Compound, Symmetry, Case, Functional, Volume [Å³ per atom]
orthorhombic BaO3, "Aea2, No. 41", at 10 GPa, PBE0+SOC, 14.6